Computed values

compound; space group; method; result
CaIn2SnO6; R3, No. 146; r2SCAN meta-GGA; "Kurtz–Perry effective second-harmonic generation coefficient dKP 1.28 pm/V; max. d_SHG (all polarizations parallel) 1.66 pm/V; Miller's delta 0.045 pm/V"
LiBeSb; P63mc, No. 186; r2SCAN meta-GGA; "frequency of the strongest IR mode 274 cm^-1; intensity of the strongest IR band 730 km/mol; total intensity of the IR-active modes 1128 km/mol; highest polar longitudinal optical phonon frequency 461 cm^-1"